Calculated properties

| Formula | Space group | Method | Remark | Result | lab value |
|---|---|---|---|---|---|
| monoclinic B7 F2 N5 O2 | P2₁, no. 4 | r2SCAN+rVV10 | - | shear modulus 26 GPa; Young's modulus 67 GPa | - |
| trigonal copper aluminum telluride | P3̄m1, no. 164 | HSE06 | without spin-orbit coupling | calculated band gap 0.1 eV | CuAlTe2 (I-42d): band gap 2.06 eV (approximate) |
| orthorhombic Ca1 Lu1 Si2 | Pmmn, no. 59 | r²SCAN | - | net magnetic moment 0.0 μB per atom | - |
| rhombohedral Ba1 Bi2 Nb3 O12 Tl1 | R32, no. 155 | r²SCAN | - | net magnetic moment 0.0 μB per atom | - |
| tetragonal Cu2 Mo1 O4 | I4₁/a, no. 88 | r2SCAN+U | - | net magnetic moment 0.0 μB per atom | - |
| hexagonal N10 Sc2 Zr7 | P6₃/mmc, no. 194 | r²SCAN | - | shear modulus 128 GPa; Young's modulus 323 GPa | - |
| orthorhombic Ag4 Ba4 Cs1 | Pmmn, no. 59 | r2SCAN+rVV10 | - | shear modulus 6 GPa; Young's modulus 15 GPa | - |
| monoclinic Mo7 Nb3 | C2/m, no. 12 | r²SCAN | - | shear modulus 103 GPa; Young's modulus 270 GPa | - |